the reaction W(OH)* → WO* + H* on W(110) by RPBE//rev-vdW-DF2 => activation barrier from the adsorbed reactant 1.18 eV
reaction Al(CH3)(Cp)* → Al(CH3)* + (Cp)* on Al-terminated Al3Ta(110) by rev-vdW-DF2 (remark: this method missed its lab check; the saddle has no imaginary mode on a rigid slab) => activation barrier from the adsorbed reactant 0.31 eV
CH2OH* → CHOH* + H* on Cu(111) by RPBE//rev-vdW-DF2 => activation barrier from the adsorbed reactant 0.82 eV
the reaction SiI2N(CH3)2* → N(CH3)2* + SiI2* on Si-terminated hexagonal MoSi2(10-11) by optB88-vdW//rev-vdW-DF2 (remark: the same calculation in rev-vdW-DF2 missed its lab check; the barrier may be too low, as DFT didn't follow the whole path) => activation barrier from the adsorbed reactant 0.34 eV